Calculated properties

Crystal, Symmetry, System, Theory, Frequency of the lowest Γ-point optical mode (negative values denote imaginary frequencies) [1/cm]
SrRu2GeAs, I4mm, biaxially strained by +3% in the (001) plane, r2SCAN meta-GGA, 107.7
La2InNiB2N2, P-4m2, -, DFT (PBEsol), 51.45
Ni2AuPb, P4/mmm, -, r2SCAN meta-GGA, 37.38
ZnTe (zinc telluride), P6_422, "+2.4% biaxial strain parallel to (11-20), zero out-of-plane strain", WC, 36.57